{"formula": "Y4C7", "sg": "P21/c", "xc": "r2SCAN meta-GGA", "electrons per atom (filled shells, Y 4d)": 1.7, "band centre from the Fermi level (filled shells, Y 4d) [eV]": -3.19, "electrons per atom (filled shells, C 2p)": 3.3, "band centre from the Fermi level (filled shells, C 2p) [eV]": -4.07}
{"formula": "Ce3K4NaSe8", "sg": "R-3m", "xc": "HSE06 hybrid DFT", "sizes of the largest moments within atomic spheres (Ce) [μB]": 0.99}
{"formula": "InPd8Zn2", "sg": "C2/m", "xc": "r2SCAN meta-GGA", "interband ε2 (3 eV)": 11, "interband ε2 (5 eV)": 5.6}
{"formula": "CrFe4Li3O8", "sg": "C2/m", "xc": "r2SCAN+U", "volume [Å³ per atom]": 9}